Simulation summary

Crystal  Symmetry  Case  Functional  Calculated VBM–CBM gap [eV]  experiment
Y2Ge2O7  C2/m  -  PBE0@PBE  6.68  -
BN  Fmm2  -  GLLB-SC  6.02  BN (hexagonal, P63/mmc): band gap 6.4 eV (approximate)
W2Se3Te  C2/m  atomically thin sheet, 1-layer  HSE06@PBE  1.98  -
TiClF  P6_3/mmc  -  DFT (LDA)  0.00  -
Hg2SSe  P3m1  (11-20) surface, 6.5 Å film  HSEsol  1.89  -
KLaTi2O6  I-42m  -  HSE03  3.23  -
YTaO4  P21  -  DFT-PBE  3.15  YTaO4 (phase not stated): optical gap 5.1 eV (undoped, absorption and luminescence spectra)
In2SSe2  Cm  atomically thin sheet, 1-layer  HSE06@PBE  1.64  -
WMo2ReS8  Pm  atomically thin sheet, 1-layer  DFT (LDA)  0.00  -
B2NP  P3m1  -  DFT-HSE06  1.21  -
CoCuSi2  -  slab model of the (010) surface, about 11 Å thick, orientation given in the ordered crystal's axes, with lithium in place of the outermost copper  DFT-r2SCAN  0.00  -
GeSiO4 (010) surface  Cmmm  6.1 Å thick film  HSE06@PBE  4.37  -